Computed values

Q: What does r2SCAN meta-GGA give for the (10-10) surface plane of NiAuIn2 in P-3m1, trigonal (t_film = 10.8 Å)?
A: The surface energy γ is 0.87 J/m^2.

Q: What does PET-OMat-S (machine-learned potential) give for the (100) surface plane of Fe2NiGa in I4/mmm, tetragonal (t_film = 5.2 Å)?
A: The surface energy γ is 2.03 J/m^2.